First-principles data

* gas-phase reaction SiCl(CH3)3 + Si(CH3)(OSiH3)3 → Si(CH3)4 + SiCl(OSiH3)3, second reactant: a molecular model of a methyl; surface modeled: a low-k organosilicate: ωB97M-V//ωB97X-D3(BJ) (remark: not checked against measurements) ΔG_rxn (100 °C, 1 bar) 22.8 kJ mol⁻¹, ΔG_rxn (200 °C, 1 bar) 23.5 kJ mol⁻¹, ΔG_rxn (300 °C, 1 bar) 24.4 kJ mol⁻¹, ΔG_rxn (400 °C, 1 bar) 25.3 kJ mol⁻¹
* amorphous Ga-Zn-O with Ga:Zn = 1:1, Ga atom (bonded to 4 O; 3.36 Å from the defect) at an O vacancy holding one H (charge +1; as H on metal; the missing O was bonded to 2 Ga and 1 Zn; nearest metals Ga at 1.8 Å, Zn at 2.1 Å, Ga at 2.8 Å, Zn at 2.9 Å and Ga at 3.2 Å): HSE06 on r2SCAN geometries (remark: such values missed their lab check; a learned potential made the glass) nuclear quadrupole coupling constant C_Q of ⁷¹Ga -18.6 MHz